Computed values

We ran DFT (PBEsol) on PbHgTe2 (space group R-3m) (at a pressure of 1 GPa) and found that its D(E) averaged from about 0.2 eV below to about 0.2 eV above EF is 0.351 states/eV per atom and its average electron speed at the Fermi level is 7.312 10⁵ m/s.
When TaW2 (space group Fmmm) (+2.4% biaxial strain parallel to (001)) is calculated with DFT (PBE), the D(E) averaged from about 0.2 eV below to about 0.2 eV above EF is 0.483 states/eV per atom, the average electron speed at the Fermi level is 7.103 10⁵ m/s, the elastic strain energy is 22.06 meV/atom and the mean biaxial stress (tension positive) is 8.351 GPa.
We ran r2SCAN meta-GGA on bcc Ta (at a pressure of 8 GPa) and found that its D(E) averaged from about 0.2 eV below to about 0.2 eV above EF is 1.215 states/eV per atom and its average electron speed at the Fermi level is 6.408 10⁵ m/s.
When CoNi2Pd2 (space group R3m) (at the lattice parameters of CoNi2Cu2) is calculated with r2SCAN meta-GGA, the D(E) averaged from about 0.2 eV below to about 0.2 eV above EF is 0.900 states/eV per atom, the spin polarisation near the Fermi level is -66.39 % and the largest on-site spin moment is 1.960 μ_B.
We ran DFT (PBEsol) on MoCoSi (space group F-43m) (-1% biaxial strain parallel to (001)) and found that its D(E) averaged from about 0.2 eV below to about 0.2 eV above EF is 1.360 states/eV per atom, its average electron speed at the Fermi level is 1.897 10⁵ m/s, its spin polarisation near the Fermi level is 27.53 %, its largest on-site spin moment is 0.278 μ_B, its elastic strain energy is 3.215 meV/atom and its mean biaxial stress (tension positive) is -3.597 GPa.
When Mg4VN4 (space group P-43m) (+1.2% biaxial strain in the (001) plane) is calculated with DFT-LDA, the D(E) averaged from about 0.2 eV below to about 0.2 eV above EF is 0.342 states/eV per atom, the spin polarisation near the Fermi level is 99.93 % and the largest on-site spin moment is 1.149 μ_B.
When PtPdAu2 (space group P2/m) (+0.5% uniaxial strain along [001]) is calculated with DFT (PBE), the D(E) averaged from about 0.2 eV below to about 0.2 eV above EF is 0.649 states/eV per atom, the average electron speed at the Fermi level is 4.896 10⁵ m/s, the elastic strain energy is 0.222 meV/atom and the σ (uniaxial, tension positive) is 0.681 GPa.
When TiVS4 (space group P-3m1) (at the lattice parameters of TiSnS4) is calculated with PBE+D3(BJ) (remark: doubtful), the D(E) averaged from about 0.2 eV below to about 0.2 eV above EF is 0.399 states/eV per atom and the spin polarisation near the Fermi level is 80.11 %.
We ran DFT (PBEsol) on In2CuSn (space group C2/m) (at a pressure of 1.5 GPa) and found that its D(E) averaged from about 0.2 eV below to about 0.2 eV above EF is 0.384 states/eV per atom and its average electron speed at the Fermi level is 11.18 10⁵ m/s.
We ran DFT (PBEsol) on KLaCo2O6 (space group P4/mmm) and found that its D(E) averaged from about 0.2 eV below to about 0.2 eV above EF is 0.667 states/eV per atom, its spin polarisation near the Fermi level is -72.83 % and its largest on-site spin moment is 1.720 μ_B.
When rock-salt HfC is calculated with rSCAN, the D(E) averaged from about 0.2 eV below to about 0.2 eV above EF is 0.120 states/eV per atom.
We ran WC on Sr2ZrRuO6 (space group C2/m) (-1.6% [001] uniaxial strain) and found that its D(E) averaged from about 0.2 eV below to about 0.2 eV above EF is 0.268 states/eV per atom, its spin polarisation near the Fermi level is -95.06 % and its largest on-site spin moment is 1.318 μ_B.
When TiWN2 (space group P4/mmm) is calculated with LAK, the D(E) averaged from about 0.2 eV below to about 0.2 eV above EF is 0.490 states/eV per atom.
When OsFeNi6 (space group C2/m) (+3% biaxial strain parallel to (001)) is calculated with DFT (PBEsol), the D(E) averaged from about 0.2 eV below to about 0.2 eV above EF is 1.225 states/eV per atom, the spin polarisation near the Fermi level is -16.10 % and the largest on-site spin moment is 2.955 μ_B.
We ran DFT (PBE) on hcp Co and found that its D(E) averaged from about 0.2 eV below to about 0.2 eV above EF is 0.813 states/eV per atom, its average electron speed at the Fermi level is 3.865 10⁵ m/s, its spin polarisation near the Fermi level is -63.48 % and its largest on-site spin moment is 1.674 μ_B. In experiments on it, the ordered moment is 1.72 μB (for Co, 0 K, neutron diffraction).
When WMoN2Br2 (space group P-6m2) (at a pressure of 10 GPa) is calculated with DFT-LDA, the D(E) averaged from about 0.2 eV below to about 0.2 eV above EF is 0.600 states/eV per atom.
We ran SCAN on HfSe2 (space group P63/mmc) (remark: doubtful) and found that its D(E) averaged from about 0.2 eV below to about 0.2 eV above EF is 0.077 states/eV per atom.
We ran r2SCAN meta-GGA on BaPd2As2 (space group P4/mmm) and found that its D(E) averaged from about 0.2 eV below to about 0.2 eV above EF is 0.303 states/eV per atom.
We ran PBE+SOC on Li3Cd (space group Fm-3m) and found that its D(E) averaged from about 0.2 eV below to about 0.2 eV above EF is 0.457 states/eV per atom and its average electron speed at the Fermi level is 7.657 10⁵ m/s.
When AuNiPdGe (space group P3m1) is calculated with LAK, the D(E) averaged from about 0.2 eV below to about 0.2 eV above EF is 0.510 states/eV per atom.
We ran r2SCAN meta-GGA on LaRu2Si2 (space group I4/mmm) and found that its D(E) averaged from about 0.2 eV below to about 0.2 eV above EF is 0.396 states/eV per atom.
When Au2ClI (space group Amm2) is calculated with revPBE, the D(E) averaged from about 0.2 eV below to about 0.2 eV above EF is 0.142 states/eV per atom.
When CoTiCu2 (space group Pmmm) (at the lattice parameters of CoNiCu2) is calculated with MS2, the D(E) averaged from about 0.2 eV below to about 0.2 eV above EF is 0.633 states/eV per atom, the average electron speed at the Fermi level is 3.458 10⁵ m/s, the spin polarisation near the Fermi level is -11.78 % and the largest on-site spin moment is 1.221 μ_B.
When WZrSe4 (space group P-6m2) is calculated with r2SCAN meta-GGA (remark: doubtful), the D(E) averaged from about 0.2 eV below to about 0.2 eV above EF is 0.161 states/eV per atom.